DFT results

Calculations on one impact of a neutral 35 eV Ar atom on reconstructed adsorbate-free β-Si$_{3}$N$_{4}$(0001) (incident along the normal, aimed at a point 0.1 Å from the highest Si atom, on a line that passes 0.10 Å from Si 0.6 Å below the top and 1.66 Å from N at the top, slab at 0 K, depths below the host's highest atom, negative above it) with r2SCAN molecular dynamics (remark: one trajectory, not a mean) yield a depth of the projectile (at 50.3 fs) of -0.84 Å, a depth of the projectile (at 70.6 fs) of -1.43 Å, a depth of the projectile (at 90.8 fs) of -2.04 Å and a depth of the projectile (at 110 fs) of -2.64 Å.